Q: What does DFT-PBE give for Bi_Se in ordered Mg0.5Cd0.5Se0.25Te0.75 (Amm2, No. 38) (substituted fraction x = 1/4) (remark: doubtful)?
A: The total spin moment per cell is 0.332 μB and the highest spin moment of any atom is 0.084 μB.